First-principles data

| Compound | Symmetry | System | Method | Remark | Result |
|---|---|---|---|---|---|
| FeNiPd₂ | P2/m, no. 10 | - | r2SCAN+rVV10 | - | average DOS within approximately ±0.4 eV of the Fermi level 0.782 states/eV per atom; spin polarization near E_F -61.28 %; largest atomic spin magnetic moment 3.273 μB |
| In₃Pd₁₂Pt | P4/mmm, no. 123 | Ag replacing In (site 1 of 2), 1 in every 6 substituted | r2SCAN | - | average DOS within approximately ±0.4 eV of the Fermi level 0.954 states/eV per atom |
| MgRu₂Sc₃ | P4/mmm, no. 123 | - | rMS-RPBEl | - | average DOS within approximately ±0.4 eV of the Fermi level 0.562 states/eV per atom |
| Sc3Pd7 | P-1 | - | HSE06 | - | average DOS within approximately ±0.4 eV of the Fermi level 0.258 states/eV per atom |
| Y6Bi2Sb3Te | P-1 | - | r2SCAN+SOC | - | average DOS within approximately ±0.4 eV of the Fermi level 0.225 states/eV per atom |
| CGe₃Mo₅ | P6₃/mcm, no. 193 | neutral Ge vacancy, simulation box of 36 atoms | LDA | - | average DOS within approximately ±0.4 eV of the Fermi level 0.784 states/eV per atom |
| PdSn₅ | Fmmm, no. 69 | Bi replacing Sn (site 1 of 3), 1 in every 20 substituted | PBEsol | - | average DOS within approximately ±0.4 eV of the Fermi level 0.440 states/eV per atom |
| InPd₄Sc₂Zn | R3̄m, no. 166 | Ag replacing In, 1 in every 4 substituted | HSE06 | - | average DOS within approximately ±0.4 eV of the Fermi level 0.442 states/eV per atom |
| Nb₂ReSe₈W | Pmm2, no. 25 | Te replacing Se (site 3 of 4), 1 in every 16 substituted | PBEsol | doubtful: the cells may differ in a second way, such as a distortion that only some of them made, so their differences needn't come from the stated change | average DOS within approximately ±0.4 eV of the Fermi level 0.495 states/eV per atom; net magnetic moment of the simulation cell (spin only) 0.487 μB; largest atomic spin magnetic moment 0.245 μB |
| CN₄V₂W₃ | P3m1, no. 156 | neutral N vacancy (site 3 of 4), simulation box of 40 atoms | r2SCAN | - | average DOS within approximately ±0.4 eV of the Fermi level 0.249 states/eV per atom |
| GeNi₄Pd₂Pt₂Si₃ | Pm, no. 6 | - | N12 | - | average DOS within approximately ±0.4 eV of the Fermi level 0.212 states/eV per atom |
| AuCuIn2Sn4 | P2/m | - | r2SCAN | - | average DOS within approximately ±0.4 eV of the Fermi level 0.417 states/eV per atom |
| BiMg₂Pd | P4/mmm, no. 123 | - | LDA | - | average DOS within approximately ±0.4 eV of the Fermi level 0.362 states/eV per atom |
| Al₃CuGe₂Mg₃ | P31m, no. 157 | Sb replacing Ge, 1 in every 6 substituted | PBEsol | - | average DOS within approximately ±0.4 eV of the Fermi level 0.285 states/eV per atom |
| CaPd₂Sn | Pmmn, no. 59 | neutral Pd vacancy, simulation box of 32 atoms | optB88-vdW | - | average DOS within approximately ±0.4 eV of the Fermi level 0.437 states/eV per atom |
| AlSn₃Sr₂Zn₄ | P4̄m2, no. 115 | - | r2SCAN | doubtful | average DOS within approximately ±0.4 eV of the Fermi level 0.196 states/eV per atom |